rSCAN run on NbTa4C5 [R-3m, No. 166] (remark: doubtful: it includes the strain energy of another functional's geometry) finished: ΔHf = -0.7 eV per atom
rSCAN run on AlInO3 [Cm, No. 8] (remark: doubtful: it includes the strain energy of another functional's geometry) finished: ΔHf = -2.5 eV per atom
rev-vdW-DF2 run on MnP-type PdSi (remark: doubtful: it includes the strain energy of another functional's geometry) finished: ΔHf = -0.5 eV per atom [measured: formation enthalpy = -57.8 kJ/mol]
PET-OMAD-S (machine-learned potential) run on 2H-SnS2, two-dimensional structure, 1 ML (remark: doubtful: it includes the strain energy of another functional's geometry) finished: ΔHf = -0.4 eV per atom
MACE-MPA-0 (machine-learned potential) run on Si2As3PO14 [P1, No. 1] finished: ΔHf = -1.8 eV per atom
PBE run on TiHfPbSrO6 [Pmmm, No. 47] finished: ΔHf = -2.8 eV per atom
PBEsol run on L10 PtCo finished: ΔHf = -0.1 eV per atom
PBE+D3(BJ) run on Ge3N4 [I-43d, No. 220] (remark: doubtful: it includes the strain energy of another functional's geometry) finished: ΔHf = 0.0 eV per atom [measured: Ge3N4 (phase not stated): formation enthalpy = -15.1 kcal/mol (298 K)]